Computed values

Crystal  Space group  System  Method  Remark  Result
Ag(100) surface carrying 12.0 adsorbed fluorine atoms per nm², with no termination before adsorption  -  cell area 1.33 nm²  r2SCAN+rVV10  a rebuilt layer, which a real surface needn't reach; from a provisional projection  initial (pre-modification) average ICOHP of the surviving Ag–Ag back bonds of a lifted surface Ag that gains 5 F from the added atoms -0.77 eV; ICOHP averaged over the remaining back bonds to Ag after the modification step, for a lifted surface Ag bonded to 5 of the added F atoms -0.14 eV
amorphous Ga-Zn oxide (Ga:Zn = 5:1)  -  Ga atom (bonded to 4 O at 1.82 to 1.89 Å) (the higher in coupling of 2 such), defect-free, quenched sample 7  r2SCAN  such values missed their lab check; a learned potential made the glass  nuclear quadrupole coupling constant C_Q of ⁷¹Ga 18.8 MHz; electric-field-gradient (EFG) asymmetry η 0.70
breaking of the Si-Ge bond in a cluster model of SiGe, Si(GeH₃)(OH)₂-GeH₃, on reaction with HF₂⁻ in the aqueous phase  -  6 additional explicit water molecules, 1 M etchant, associative mechanism  LC-ωPBE-D3(BJ)/SMD//B3LYP-D4  this method missed its lab check  product-complex free energy at 25 °C, referenced to the free reactants -75.6 kJ/mol
unfunctionalized (101̄0) face of ZnO in the wurtzite structure  -  B atom (in BCl2; bonded to 2 Cl, and to O of the surface) of reacted BCl3 (split into BCl2 (on O and Zn) and Cl (on Zn)), adsorbed at a surface density of 0.75 × 10¹⁴ per cm²  PBEsol ΔSCF on r2SCAN+rVV10 geometries  its lab check passed, but had no case like this; other products may be lower; less sure, as electrons probably drifted into a level that the hole pulls down  B 1s core-level binding energy (CLBE, from the surface's pre-adsorption vacuum level, aligned to one measured peak) 198.39 eV
zinc blende BeO doped with 25% Mg on the cation sites  -  fully relaxed Be₃₆Mg₁₂O₄₈ supercell, one special quasi-random structure  r2SCAN  not checked against measurements  a-axis length 3.992 angstrom
gaseous GeCpCl3  -  name: trichloro(cyclopentadienyl)germane  binary-encounter-Bethe (BEB) theory on G0W0 levels//ωB97X-D3(BJ)  this method missed its lab check  maximum total electron-impact ionization cross section 24.8 Å²
O-covered Ir(111) (0.25 ML, fcc sites, 2×2)  -  Cl atom (bonded to Si) of intact adsorbed SiCl2, adsorbed at a surface density of 0.98 × 10¹⁴ per cm²  PBEsol ΔSCF on r2SCAN+rVV10 geometries  not checked against measurements; a bond of the surface opens  Cl 2p3/2 BE shift (after adding the work function of the surface without adsorbates, reference: Cl attached to Si in SiCl₂ vapor) -1.61 eV
indium zinc oxide (amorphous, 1 In per 5 Zn)  -  Zn atom (bonded to 4 O at 1.93 to 2.08 Å), melt-quench model no. 4, without defects  HSE06 on r2SCAN geometries  such values missed their lab check; a learned potential made the glass; the sign means little, as η is near 1  ⁶⁷Zn NQCC (C_Q) 24.1 MHz
interstitial O near the interface of amorphous HfO2 on monolayer MoS2  -  3.7 Å into the amorphous HfO2 from interface 2, bonded to 1 Hf + 1 O at charge +1, bonded to 3 Hf at charge -2  HISS  one site in one model; shallow levels aren't counted; the defect moves or rebonds away from this site; its depth differs with its charge  thermodynamically stable charge state for a Fermi energy at the VBM of single-layer MoS₂ 0.00 e; net charge of the most stable defect state when the Fermi level is aligned with the CBM of the MoS₂ monolayer -2 e
interstitial H in amorphous In2O3 (in cells of 150 atoms)  -  per-site values, averaged  HSE06  a learned potential made the glass; probably too shallow; leaves out levels buried in the valence band, so may be too shallow  filled H KS level vs. CBM, -1 charge state -1.42 eV
F-43m InSb host with beryllium incorporated at 6.25% of the indium lattice positions (9.0×10²⁰ cm⁻³)  -  without spin-orbit coupling, r2SCAN+rVV10 cell size and shape kept as before doping, periodically spaced neutral dopants  TASK on r2SCAN geometries  the same calculation in HSE06 missed its lab check  optical band gap widening 0.678 eV; hole optical effective mass 0.399 m_0; unscreened plasma frequency 1.77 eV
HfZrO4  Pc  Sr on Hf's site next to a vacancy of O, polar orthorhombic phase, Hf and Zr in alternate (001) planes, charge 0, on the O site with 2 Hf at 2.04 to 2.13 Å and 1 Zr at 2.17 Å, atom: Sr with 7 O at 2.32 to 2.81 Å, part of the defect  r2SCAN ΔSCF  such values missed their lab check, which had only other elements  Sr 3d core-level binding energy shift relative to substitutional Sr on the Hf site in charge state -2 1.37 eV; initial-state Sr 3d binding-energy shift with respect to the Sr_Hf defect with charge -2 1.36 eV; final-state relaxation contribution to the Sr 3d BE shift (reference: Sr on the Hf sublattice at charge -2) 0.01 eV